Calculated properties

| Formula | Case | Functional | Remark | In 1s binding energy shift without final-state effects, relative to the In average in the defect-free film [eV] | Initial-state indium 1s core-electron binding energy minus that of the same atom without the defect [eV] |
|---|---|---|---|---|---|
| amorphous indium zinc oxide with an atomic In:Zn ratio of 1:2 | In atom (bonded to 6 O; to 5 O without the defect; 2.68 Å from the defect) at interstitial H (charge -1; as a hydroxyl; nearest metals Zn at 2.4 Å, In at 2.5 Å, Zn at 2.6 Å, In at 2.7 Å and Zn at 2.7 Å) | r2SCAN | not checked against measurements; a learned potential made the glass; it may ionize in a larger cell; metals trap two of the electrons, and in HSE06 such forms are almost never as stable as charge +1; without the cell's charged background, about 0.2 eV higher per unit of positive charge; with the core hole its sign may differ | 0.16 | -0.12 |